transition-state theory on rev-vdW-DF2//r2SCAN+rVV10 gives the reaction Si-H* + ZrCl4 → Si-ZrCl3* + HCl (ligand exchange on a hydrogen-ended surface) on dimerized Si(100)-(2×1), θ(H) = 1 ML, one H on every dimer atom (cell cross-section 1.18 nm² parallel to the surface) (remark: not checked against measurements; the products lie above the transition state) a common logarithm of the barrier-crossing frequency per free site, in s⁻¹, from the gas at 1 Torr and 100 °C of -14.1, a common logarithm of the barrier-crossing frequency per free site, in s⁻¹, from the gas at 1 Torr and 200 °C of -10.7, a common logarithm of the barrier-crossing frequency per free site, in s⁻¹, from the gas at 1 Torr and 300 °C of -8.5, a common logarithm of the barrier-crossing frequency per free site, in s⁻¹, from the gas at 1 Torr and 400 °C of -6.8, a log10 k$_{ads}$→TS (k in s⁻¹) at 100 °C of -7.8 and a log10 k$_{ads}$→TS (k in s⁻¹) at 200 °C of -3.4.